TiGeSe3 (Fddd), (110) surface by r2SCAN+rVV10 → surface energy 0.31 J/m²